Computed values

Compound & System & Method & Remark & Log10 of the forward rate constant in s⁻¹ (200 °C) & Log10 of the forward rate constant in s⁻¹ (300 °C) & Log10 of the forward rate constant in s⁻¹ (400 °C) \\
\hline
reaction Ir(CH2CHCHCH2)(Cp)* → Ir(Cp)* + CH2CHCHCH2* on Ir(211) precovered with 7.7 NH per nm² & supercell area of 1.82 nm² & harmonic transition-state theory on RPBE//rev-vdW-DF2 & the barrier may be too high, as the path starts above the reactants' lowest state; may be too fast, as any rise to the separated fragments isn't counted; the reactant is unbound in this method, so this means little & 9.5 & 10.1 & 10.5 \\